Compound, Theory, Remark, Result
I4/mcm W5Si3(110) on top of F-43m CuI(110), r2SCAN+rVV10 with HSE06 band edges, this method failed a lab check: a barrier's change between two metals on one substrate, Ec − EF at the interface 1.45 eV; EF − Ev at the interface 1.10 eV
Fm-3m Au(111) on top of F-43m BeS(110), r2SCAN+rVV10 with HSE06 band edges, this method failed a lab check: a barrier's change between two metals on one substrate, Ec − EF at the interface 1.69 eV; EF − Ev at the interface 2.39 eV
I-42d AgInTe2(110) with a Pm-3m Sc3InN(110) overlayer, r2SCAN+rVV10, -, shortest distance across the interface 2.60 Å; interface dipole (ID) -1.46 eV
Fm-3m TiN(100) on top of Pnma SrHfO3(010), r2SCAN+rVV10 with HSE06 band edges, this method failed a lab check: a barrier's change between two metals on one substrate, Ec − EF at the interface 1.37 eV; EF − Ev at the interface 4.37 eV